Simulation summary

Ag2MgSiSe4 (space group I-4) was studied in HSEsol, where its total magnetic moment per atom equals 0.0 Bohr magnetons per atom. Within r2SCAN+rVV10, BiGeSe4 (space group P2_1/c) is found to have a total magnetic moment per atom of 0.0 Bohr magnetons per atom. BaNiTe3 (space group P-1) was studied in DFT (r2SCAN) (remark: the magnetic order is undecided), where its total magnetic moment per atom equals 0.2 Bohr magnetons per atom. Within DFT (r2SCAN), Cs4InSn2Bi (space group C2/c) is found to have a total magnetic moment per atom of 0.0 Bohr magnetons per atom.